Calculated properties

With ωB97X-D3(BJ), we obtain for the gas-phase reaction Hf(CH3)2Cp2 + Si(CH3)(OSiH3)3 → Hf(CH3)3Cp + Si(OSiH3)3(cyclo[CHCHCHCHCH]) (second reactant: a molecular model of a methyl; surface modeled: a low-k organosilicate) an entropy of reaction at 298 K and 1 bar of 53.3 J/(mol K) and a ΣZPE(products) − ΣZPE(reactants) of -15.8 kJ mol⁻¹. Calculations on the gas-phase ligand exchange TiHCpCl2 + BH3 → TiH2CpCl + BH2Cl with ωB97X-D3(BJ) yield an entropy of reaction at 298 K and 1 bar of 21.0 J/(mol K) and a ΣZPE(products) − ΣZPE(reactants) of -2.7 kJ mol⁻¹. With ωB97X-D3(BJ), we obtain for the gas-phase formation of MoO(OOH)Cl2 and HCl from MoOCl3 and H2O2 by protonolysis an entropy of reaction at 298 K and 1 bar of -33.7 J/(mol K) and a ΣZPE(products) − ΣZPE(reactants) of -7.0 kJ mol⁻¹. Calculations on the gas-phase formation of RuO(NH2)2F2 and HF from RuO(NH2)F3 and NH3 by protonolysis with ωB97X-D3(BJ) yield an entropy of reaction at 298 K and 1 bar of -19.3 J/(mol K) and a ΣZPE(products) − ΣZPE(reactants) of -2.0 kJ mol⁻¹. Calculations on the gas-phase formation of Al(CH3O)2Cl and CH4 from Al(CH3O)(CH3)Cl and CH3OH by protonolysis with ωB97X-D3(BJ) yield an entropy of reaction at 298 K and 1 bar of -33.9 J/(mol K) and a ΣZPE(products) − ΣZPE(reactants) of 0.1 kJ mol⁻¹. With ωB97X-D3(BJ), we obtain for the gas-phase formation of ScH3 and SiH3Br from ScH2Br and SiH4 via ligand exchange an entropy of reaction at 298 K and 1 bar of -0.7 J/(mol K) and a ΣZPE(products) − ΣZPE(reactants) of -5.2 kJ mol⁻¹. With ωB97X-D3(BJ), we obtain for the gas-phase formation of SiF3I and AlFI2 from SiF4 and AlI3 via ligand exchange an entropy of reaction at 298 K and 1 bar of 27.1 J/(mol K) and a ΣZPE(products) − ΣZPE(reactants) of -1.7 kJ mol⁻¹. With ωB97X-D3(BJ), we obtain for PtCl2(CO)2 + HBr → PtHBrCl2(CO)2 (gas phase, oxidative addition) an entropy of reaction at 298 K and 1 bar of -131.2 J/(mol K) and a ΣZPE(products) − ΣZPE(reactants) of 8.4 kJ mol⁻¹. With ωB97X-D3(BJ), we obtain for the gas-phase abstraction pathway from IrH(CO)4 + NH2 to Ir(CO)4 + NH3 an entropy of reaction at 298 K and 1 bar of -2.8 J/(mol K) and a ΣZPE(products) − ΣZPE(reactants) of 17.2 kJ mol⁻¹. With ωB97X-D3(BJ), we obtain for the gas-phase protolysis RuCl4 + (CH3)3CNH2 → Ru((CH3)3CNH)Cl3 + HCl (remark: a ground state's spin is unsure) an entropy of reaction at 298 K and 1 bar of -17.7 J/(mol K) and a ΣZPE(products) − ΣZPE(reactants) of -10.4 kJ mol⁻¹. Calculations on the gas-phase silylation Ti(N(CH3)2)2Cl2 + Si2H6 → Ti(N(CH3)2)2(SiH3)Cl + SiH3Cl with ωB97X-D3(BJ) yield an entropy of reaction at 298 K and 1 bar of 4.6 J/(mol K) and a ΣZPE(products) − ΣZPE(reactants) of 0.6 kJ mol⁻¹. Calculations on the gas-phase protolysis MoO2(CH3O)Cl + CH3OH → MoO2(CH3O)2 + HCl with ωB97X-D3(BJ) yield an entropy of reaction at 298 K and 1 bar of -21.7 J/(mol K) and a ΣZPE(products) − ΣZPE(reactants) of -10.6 kJ mol⁻¹. With ωB97X-D3(BJ), we obtain for the formation of CoH(tmeda)Cl and SiHCl3 from Co(tmeda)Cl2 and SiH2Cl2 by gas-phase ligand exchange (tmeda: tetramethylethylenediamine) an entropy of reaction at 298 K and 1 bar of 6.1 J/(mol K) and a ΣZPE(products) − ΣZPE(reactants) of -5.9 kJ mol⁻¹. With ωB97X-D3(BJ), we obtain for the gas-phase protolysis ReF6 + HCl → ReClF5 + HF an entropy of reaction at 298 K and 1 bar of 6.8 J/(mol K) and a ΣZPE(products) − ΣZPE(reactants) of 5.6 kJ mol⁻¹. With ωB97X-D3(BJ), we obtain for the gas-phase reaction SiCl3(CH2CH2CH3) + SiH(OSiH3)3 → SiHCl2(CH2CH2CH3) + SiCl(OSiH3)3 (second reactant: a molecular model of a hydride; surface modeled: silica) an entropy of reaction at 298 K and 1 bar of 13.7 J/(mol K). With ωB97X-D3(BJ), we obtain for the gas-phase ligand exchange SiF4 + Al(N(CH3)2)3 → SiF3N(CH3)2 + Al(N(CH3)2)2F an entropy of reaction at 298 K and 1 bar of 38.4 J/(mol K) and a ΣZPE(products) − ΣZPE(reactants) of 0.9 kJ mol⁻¹. With ωB97X-D3(BJ), we obtain for the gas-phase abstraction pathway from Al(C2H5)3 + CF3 to Al(C2H4)(C2H5)2 + CHF3 an entropy of reaction at 298 K and 1 bar of -10.0 J/(mol K) and a ΣZPE(products) − ΣZPE(reactants) of 2.7 kJ mol⁻¹. Calculations on the gas-phase ligand exchange PtHF5 + SiH4 → PtH2F4 + SiH3F with ωB97X-D3(BJ) (remark: a species has a lower, rearranged form) yield an entropy of reaction at 298 K and 1 bar of 14.1 J/(mol K) and a ΣZPE(products) − ΣZPE(reactants) of 7.6 kJ mol⁻¹. With ωB97X-D3(BJ), we obtain for the gas-phase ligand exchange RuHCl3 + AlH3 → RuH2Cl2 + AlH2Cl (remark: a ground state's spin is unsure) an entropy of reaction at 298 K and 1 bar of 27.0 J/(mol K) and a ΣZPE(products) − ΣZPE(reactants) of 3.1 kJ mol⁻¹. With ωB97X-D3(BJ), we obtain for the gas-phase oxidative addition of SiH2Cl2 to the N,N'-dimethylacetamidinate complex Rh(Me-amd)(CO), forming Rh(Me-amd)(SiH2Cl)Cl(CO) (Me-amd: N,N'-dimethylacetamidinate) an entropy of reaction at 298 K and 1 bar of -182.7 J/(mol K) and a ΣZPE(products) − ΣZPE(reactants) of 4.8 kJ mol⁻¹. With ωB97X-D3(BJ), we obtain for the gas-phase silylation Sc(Me-amd)Cp2 + SiH4 → Sc(SiH3)Cp2 + HMe-amd (HMe-amd: N,N'-dimethylacetamidine, Me-amd: N,N'-dimethylacetamidinate) an entropy of reaction at 298 K and 1 bar of 47.4 J/(mol K) and a ΣZPE(products) − ΣZPE(reactants) of 9.2 kJ mol⁻¹. Calculations on the gas-phase formation of Co(OOH)(CO)3 and CH3CHCH2 from Co(CH2CHCH2)(CO)3 and H2O2 by protonolysis with ωB97X-D3(BJ) yield an entropy of reaction at 298 K and 1 bar of 63.7 J/(mol K) and a ΣZPE(products) − ΣZPE(reactants) of -11.0 kJ mol⁻¹. With ωB97X-D3(BJ), we obtain for the gas-phase ligand exchange Ni(CH3)Cl + Al(CH3)3 → Ni(CH3)2 + Al(CH3)2Cl (remark: a ground state's spin is unsure) an entropy of reaction at 298 K and 1 bar of 2.0 J/(mol K) and a ΣZPE(products) − ΣZPE(reactants) of 0.5 kJ mol⁻¹. Calculations on the gas-phase formation of Sn(CH3)2Cl2 and Al(CH3)2Cl from Sn(CH3)Cl3 and Al(CH3)3 via ligand exchange with ωB97X-D3(BJ) yield an entropy of reaction at 298 K and 1 bar of 8.8 J/(mol K) and a ΣZPE(products) − ΣZPE(reactants) of 4.1 kJ mol⁻¹.